Q: What does PET-MAD-S 1.6 (machine-learned potential) give for PbSi5C3Ge3 [P3m1]?
A: The volume is 15.8 Å³ per atom.

Q: What does SevenNet-l3i5 (machine-learned potential) give for tetragonal Co2Si3Zr [I4/mmm]?
A: The energy of formation is -0.71 eV per atom.

Task: estimate the GGA-PBEsol result for triclinic ordered BaAu2SnSe0.5S2.5Te [P1].
Answer: mean electron mass 0.53 electron masses

Q: What does PBEsol+DMFT give for hexagonal manganese ditelluride [P6_3mc]?
A: The largest lasting moment of a d shell in the paramagnet is 3.273 μB and the largest instantaneous moment of a d shell is 3.476 μB.